Computed values

Bi1 K2 Mo1 O8 P1 in Ibca, No. 73 | DFT-r2SCAN | mean Bader charge (K) 0.89 e | mean Bader charge (Bi) 2.15 e | mean Bader charge (Mo) 2.69 e | mean Bader charge (P) 3.86 e | mean Bader charge (O) -1.31 e
Pd1 Pt2 Y4 in R-3m, No. 166 | DFT-r2SCAN | mean Bader charge (Y) 1.64 e | mean Bader charge (Pd) -1.48 e | mean Bader charge (Pt) -2.53 e
Cl6 Cu2 Te1 in R-3, No. 148 | r²SCAN+rVV10 | mean Bader charge (Cu) 0.70 e | mean Bader charge (Te) 1.71 e | mean Bader charge (Cl) -0.52 e
C3H7NO2S in P21/c, No. 14 | r²SCAN+rVV10 | mean Bader charge (C) 0.67 e | mean Bader charge (H) 0.25 e | mean Bader charge (O) -1.28 e | mean Bader charge (N) -1.19 e | mean Bader charge (S) -0.02 e
Bi3 Ca7 N2 in I4/mmm, No. 139 | r²SCAN+rVV10 | mean Bader charge (Ca) 1.38 e | mean Bader charge (Bi) -1.90 e | mean Bader charge (N) -1.99 e
Co2 Mn1 Se4 in Fd-3m, No. 227 | DFT-r2SCAN | mean Bader charge (Co) 0.63 e | mean Bader charge (Mn) 1.07 e | mean Bader charge (Se) -0.58 e
B6 Ta2 Y1 in P6/mmm, No. 191 | DFT-r2SCAN | mean Bader charge (Y) 1.53 e | mean Bader charge (Ta) 1.50 e | mean Bader charge (B) -0.75 e
Mo1 Rh2 Ti3 in P4/mmm, No. 123 | DFT-r2SCAN | mean Bader charge (Ti) 1.33 e | mean Bader charge (Mo) -1.10 e | mean Bader charge (Rh) -1.44 e
Al1 Cu1 Zn2 in Pmmn, No. 59 | DFT-r2SCAN | mean Bader charge (Cu) -0.60 e | mean Bader charge (Zn) -0.25 e | mean Bader charge (Al) 1.10 e
As1 B2 Nb5 in I4/mcm, No. 140 | DFT-r2SCAN | mean Bader charge (Nb) 0.86 e | mean Bader charge (B) -1.36 e | mean Bader charge (As) -1.56 e
Ca2 Cs1 Rb1 Sb2 in P4mm, No. 99 | r²SCAN+rVV10 | mean Bader charge (Cs) 0.68 e | mean Bader charge (Rb) 0.75 e | mean Bader charge (Ca) 1.37 e | mean Bader charge (Sb) -2.08 e
Cl6 Cu2 Rb2 Tl1 in P-1, No. 2 | r²SCAN+U+rVV10 | mean Bader charge (Rb) 0.88 e | mean Bader charge (Tl) 0.93 e | mean Bader charge (Cu) 0.66 e | mean Bader charge (Cl) -0.67 e
BaAsF5 in Pbcm | DFT-r2SCAN | mean Bader charge (Ba) 1.77 e | mean Bader charge (As) 2.05 e | mean Bader charge (F) -0.76 e
As1 La2 Se1 in I41/amd, No. 141 | r²SCAN+rVV10 | mean Bader charge (La) 1.61 e | mean Bader charge (As) -1.79 e | mean Bader charge (Se) -1.44 e
Ba1 Ca2 O8 P2 in R-3, No. 148 | DFT-r2SCAN | mean Bader charge (Ba) 1.64 e | mean Bader charge (Ca) 1.66 e | mean Bader charge (P) 3.85 e | mean Bader charge (O) -1.58 e
Nb1 P1 V1 in P-62m, No. 189 | DFT-r2SCAN | mean Bader charge (Nb) 0.95 e | mean Bader charge (V) 0.78 e | mean Bader charge (P) -1.73 e